{"compound": "monoclinic SnAgPd4", "space_group": "C2/m, monoclinic", "method": "hybrid DFT (HSE06)", "average DOS within approximately ±0.2 eV of the Fermi level [states/eV per atom]": 0.294}
{"compound": "tetragonal TaHfVC3(110) surface", "space_group": "I4mm, tetragonal", "system": "d_slab = 8.8 Å", "method": "DFT (r2SCAN)", "average DOS within approximately ±0.2 eV of the Fermi level [states/eV per atom]": 0.394}
{"compound": "Sc4AgZn", "space_group": "P4/mmm", "system": "(101) surface, 9.4 Å film", "method": "DFT (r2SCAN)", "average DOS within approximately ±0.2 eV of the Fermi level [states/eV per atom]": 1.459}
{"compound": "tetragonal Pd2LaSbP(100) surface", "space_group": "P4/nmm, tetragonal", "system": "d_slab = 8.9 Å", "method": "DFT (LDA)", "average DOS within approximately ±0.2 eV of the Fermi level [states/eV per atom]": 0.537}
{"compound": "Fe4YGe2", "system": "(100) thin film, t ≈ 7 Å, outermost Ge atoms replaced with Pb", "method": "BEEF-vdW", "average DOS within approximately ±0.2 eV of the Fermi level [states/eV per atom]": 0.952, "DOS spin polarization near E_F [%]": -8.27, "largest single-site spin moment (m_max) [μB]": 2.103}
{"compound": "rhombohedral Sn5Pt2", "space_group": "R-3m, rhombohedral", "method": "hybrid DFT (HSE06)", "average DOS within approximately ±0.2 eV of the Fermi level [states/eV per atom]": 0.316}
{"compound": "monoclinic Al4Ni4CoTi(010) surface", "space_group": "Cm, monoclinic", "system": "d_slab = 6.1 Å", "method": "DFT (r2SCAN)", "average DOS within approximately ±0.2 eV of the Fermi level [states/eV per atom]": 0.642}
{"compound": "tetragonal WTi2Si2(100) surface", "space_group": "P4/mbm, tetragonal", "system": "d_slab = 9.7 Å", "method": "DFT-PBEsol", "average DOS within approximately ±0.2 eV of the Fermi level [states/eV per atom]": 0.746}